Calculated properties

## K3Ta2NbO9 [Cmmm]
r2SCAN meta-GGA results
cell length a: 5.646 Å
b: 16.94 Å
cell parameter along the c axis: 3.992 Å

## Ti3Zn3N [Fd-3m], Sn substituting for Ti, 1 in 12
HSE06 hybrid DFT results
density of states within about 0.4 eV of the Fermi energy: 0.440 states/eV per atom